Calculated properties

## Y2PdZn (P4/mmm)
r2SCAN results
absorption cross section per particle volume (C_abs/V) for a small sphere immersed in water, 400 to 700 nm: 26 μm²/μm³
absorption cross section per particle volume (C_abs/V) for a small sphere immersed in water, 700 to 1350 nm: 8.1 μm²/μm³

## Ba3Ag3Al8 (Immm)
r2SCAN results
interband ε_2 at 3 eV: 13
interband ε_2 at 5 eV: 5.0

## RbInBr2 (Pmmn)
r2SCAN+rVV10 shifted to the HSE06 gap results
refractive index at 589 nm for light polarized along a: 2.02
n (E ∥ b, λ = 589 nm): 2.16
c-axis refractive index at 589 nm: 2.01

## SrFeF6 (P-1)
r2SCAN+U results
electron band mass: 3.00 m_0